formula  space group  method  result
Lu<sub>2</sub>NbVO<sub>8</sub>  I-4m2  DFT-HSE06  median energy of the optical transitions 9.977 eV; energy of mixing from LuVO4 and LuNbO4 in the I41/amd structure 0.642 meV/atom
Na<sub>3</sub>BiO<sub>4</sub>  I4/mmm  DFT-r2SCAN  median energy of the optical transitions 5.286 eV
Mg<sub>4</sub>SnSeS<sub>2</sub>Te<sub>2</sub>  Pm  DFT-HSE06  median energy of the optical transitions 4.636 eV
CaMgSn<sub>2</sub>P<sub>4</sub>O<sub>16</sub>  C2/m  r2SCAN0  median energy of the optical transitions 15.18 eV
Cs<sub>2</sub>Li<sub>2</sub>TiSe<sub>4</sub>  C222  r2SCANh  median energy of the optical transitions 6.865 eV
CsKS  Pnma  TASK  median energy of the optical transitions 8.967 eV
WSSe  Pnnm  B3PW91  median energy of the optical transitions 5.665 eV
K<sub>3</sub>AgH<sub>4</sub>  Imm2  DFT-PBEsol  median energy of the optical transitions 4.592 eV
ordered OsSi<sub>0.5</sub>Ge<sub>0.5</sub>  P2<sub>1</sub>  HSEsol  median energy of the optical transitions 3.996 eV
β-cristobalite-type germanium dioxide  I-42d  DFT-HSE06  median energy of the optical transitions 12.94 eV
Ca<sub>2</sub>MoO<sub>5</sub>  I4mm  DFT-HSE06  median energy of the optical transitions 9.052 eV
AlGa<sub>5</sub>N<sub>5</sub>P  P1  B1WC  median energy of the optical transitions 7.789 eV
tin selenide (SnSe)  P2<sub>1</sub>/m  r2SCAN+rVV10  median energy of the optical transitions 2.340 eV
double perovskite NaMgLaTeO<sub>6</sub>  -  DFT-r2SCAN  median energy of the optical transitions 9.915 eV
Ga<sub>2</sub>Al<sub>2</sub>BP<sub>5</sub>  Cm  DFT (LDA)  median energy of the optical transitions 4.570 eV; energy of mixing from Ga2Al3P5 and Ga2B3P5 in the Cm structure 56.34 meV/atom
stannite copper cadmium germanium sulfide  -  HSEsol  median energy of the optical transitions 6.001 eV